Formula  Symmetry  Method  Result
NbRhCu  I4mm  OFR2  density of states within about 0.2 eV of the Fermi level 0.886 states/eV per atom; mean Fermi velocity 2.311 10⁵ m/s
Ge3TiO8  No. 47  r²SCAN  elastic Debye temperature 760.8 K